Computed values

formula; symmetry; functional; wavenumber of the lowest-lying optical phonon at the Brillouin zone centre (negative if imaginary) [cm^-1]; mean electronic dielectric constant ε∞; zero-frequency electronic refractive index (directional average)
ordered Mg0.25Cd0.75F2; Immm; PBEsol; 35.75; 2.495; 1.579